RPBE against the same structure run on CsCl-type RuSi (space group Pm-3m), compare: structure finished: RPBE energy relative to the lower-energy structure reported for its trial = 11 meV/atom
RPBE against the same structure run on CaAl2O4 (space group P21/m), compare: structure finished: RPBE energy relative to the lower-energy structure reported for its trial = -7 meV/atom
RPBE against the same structure run on hexagonal SnIrHf (space group P-62m), compare: structure finished: RPBE energy relative to the lower-energy structure reported for its trial = 30 meV/atom
RPBE against the same structure run on orthorhombic NaMoO6P (space group Fddd), compare: structure finished: RPBE energy relative to the lower-energy structure reported for its trial = 11 meV/atom